{"compound": "platinum digermanide", "space_group": "Pnnm", "system": "(001) face, film thickness 11.7 Å", "method": "RPBE", "remark": "doubtful: it includes the strain energy of another functional's geometry", "surface energy [J/m²]": 0.89}
{"compound": "Ta3Nb", "space_group": "Cmmm", "system": "(010) surface, 9.4 Å film", "method": "DFT (PBEsol)", "remark": "doubtful: it includes the strain energy of another functional's geometry", "surface energy [J/m²]": 2.48}
{"compound": "WC-type vanadium mononitride", "system": "(11-20) face, film thickness 4.1 Å", "method": "DFT (PBE)", "surface energy [J/m²]": 3.20}
{"compound": "Ru5Ni", "space_group": "Pmn21", "system": "(100) face, film thickness 6.8 Å", "method": "PET-OMat-S (machine-learned potential)", "surface energy [J/m²]": 2.95}